formula & symmetry & theory & formation enthalpy [eV per atom] \\
\hline
Si$_3$GeS$_8$ & P1 & rVV10 & -0.67 \\
Sc$_2$AgAsSe$_2$ & I-4m2 & LDA & -0.88 \\
SnTi$_4$MgC$_2$ & P-6m2 & mBEEF & -0.66 \\
NaMg2AlS4 & I-42m & rSCAN & -1.54 \\